Formula & Symmetry & Case & Functional & Result \\
\hline
CeKRb2F6 & P21/c, monoclinic & - & r²SCAN+U & valence band edge splitting ΔEv between spin channels 4.70 eV; opposite-spin conduction band edge above the CBM 0.03 eV \\
EuGeS3 & P-1, triclinic & - & r²SCAN+rVV10 & me* (DOS) 1.6 m₀; effective conduction band density of states (300 K) 5.3e+19 cm⁻³; energy offset of the next same-spin conduction band 0.00 eV; exchange splitting between the conduction band minima of the two spin channels 0.08 eV; hole density-of-states effective mass 15 m₀; valence-band effective DOS at 300 K 1.5e+21 cm⁻³ \\
Cu2Cl3 & Cc & - & r²SCAN & spontaneous magnetization 0.11 T; spin polarization at EF -96 % \\
C18H9Cl2N3O3 & P-1, triclinic & - & r²SCAN+rVV10 & H–N nearest-neighbor distance 1.02 angstrom; C–H nearest-neighbor distance 1.08 angstrom; C–N nearest-neighbor distance 1.15 angstrom; C–O nearest-neighbor distance 1.22 angstrom; nearest-neighbour spacing d(C–C) 1.38 angstrom; C–Cl nearest-neighbor distance 1.73 angstrom \\
InCd2RbCl6 & C2/c, monoclinic & - & r²SCAN+rVV10 & average Bader charge of Rb 0.87 e; average Bader charge of Cd 1.20 e; average Bader charge of In 0.80 e; average Bader charge of Cl -0.68 e \\
InRhRuZr & F-43m, cubic & - & r²SCAN & incompressibility 191 GPa \\
C12H4O2S5 & P-1, triclinic & - & r²SCAN+rVV10 shifted to the HSE06 gap & theoretical absorption onset relative to the band gap 0.42 eV; direct absorption onset at α = 10 μm⁻¹ 2.45 eV; 589 nm absorption coefficient due to k-conserving transitions 0.17 per μm; ideal PCE at 0.5 μm absorber thickness (direct transitions only) 13.7 % \\
Ga2MnSe3S & P1, triclinic & - & r²SCAN & average Bader charge of Mn 1.16 e; average Bader charge of Ga 1.14 e; average Bader charge of Se -0.82 e; average Bader charge of S -0.98 e \\
Bi2NdLi3 & P-3m1, trigonal & - & r²SCAN & D(EF) 0.027 per eV per atom \\
Mn5Co6Sb & Immm & - & r²SCAN & d(log moment)/d(log volume) 0.23; hydrostatic bulk modulus 195 GPa \\
C2H2N8O3Pb & C2/c & - & r²SCAN+rVV10 & avg. Bader vol. (Pb) 20.7 Å^3; avg. Bader vol. (C) 6.9 Å^3; avg. Bader vol. (O) 14.3 Å^3; avg. Bader vol. (N) 10.7 Å^3; avg. Bader vol. (H) 1.9 Å^3 \\
BiY2Rb3Se6 & C2/m, monoclinic & - & r²SCAN+rVV10 & per-atom electron population of the occupied Se(4p) states 4.9; band center ε_4p − E_VBM of occupied Se states -1.43 eV \\
W5RhIr4 & P4/mmm & 193Ir Mössbauer spectrum & r²SCAN & mean IS (vs. metallic Ir) 0.78 mm/s \\
SnPbS2 & Pmc21, orthorhombic & - & r²SCAN+rVV10 shifted to the HSE06 gap & theoretical absorption onset relative to the band gap 0.49 eV; direct absorption onset at α = 10 μm⁻¹ 2.12 eV; 589 nm absorption coefficient due to k-conserving transitions 9.7 per μm; ideal PCE at 0.5 μm absorber thickness (direct transitions only) 19.1 % \\
K3AsF6Cl2 & C2/m, monoclinic & - & r²SCAN with spin–orbit coupling & r2SCAN-calculated gap including spin-orbit effects 4.06 eV \\
W4Zr9B & P63/mmc, hexagonal & - & r²SCAN & modulus of rigidity 54.9 GPa; Young's modulus E 146 GPa; Poisson ratio 0.33; calculated density 9.33 g/cm^3; hydrostatic bulk modulus 143 GPa; A^U 0.09 \\
PtMn2Ba4O10 & Cmce, orthorhombic & - & r²SCAN+U shifted to the HSE06 gap & direct absorption onset at α = 1 μm⁻¹ 3.34 eV; theoretical absorption onset relative to the band gap 0.09 eV; direct absorption onset at α = 10 μm⁻¹ 3.43 eV; 589 nm absorption coefficient due to k-conserving transitions 0.00 per μm; ideal PCE at 0.5 μm absorber thickness (direct transitions only) 2.1 % \\
Zr2PdS4 & Fd-3m, cubic & - & r²SCAN & electric field gradient (EFG) Vzz at palladium nuclei 0.00 ×10²¹ V/m²; electric field gradient (EFG) Vzz at zirconium nuclei -0.50 ×10²¹ V/m²; ηQ(Zr) 0.00; magnitude of the Zr quadrupole coupling constant 2.14 MHz; highest Zr NQR frequency 0.643 MHz; electric field gradient (EFG) Vzz at sulfur nuclei 2.41 ×10²¹ V/m² \\
SnCdTeO6 & P321, trigonal & - & r²SCAN & formation energy per atom -1.4 eV/atom \\
La2RhSn6 & Amm2 & - & r²SCAN & Fermi-level density of states g(EF) in the presence of SOC 0.45 per eV per atom \\
CuSc2N & Cmcm, orthorhombic & - & r²SCAN & reflectance at a wavelength of 450 nm 38 %; reflectance at a wavelength of 550 nm 40 %; reflectance at a wavelength of 633 nm 43 %; reflectance at a wavelength of 650 nm 44 % \\
Hg2Mg2CsAs3 & P-4m2, tetragonal & - & r²SCAN+rVV10 & average volume per atom 27 Å3/atom \\
La3Pt7Cu2 & R-3m & - & r²SCAN & formation energy per atom -1.0 eV/atom \\
CoBaO2Br & Cmcm, orthorhombic & - & r²SCAN+U & Co–O nearest-neighbor distance 1.83 angstrom; Ba–O nearest-neighbor distance 2.73 angstrom; Ba–Br nearest-neighbor distance 3.31 angstrom \\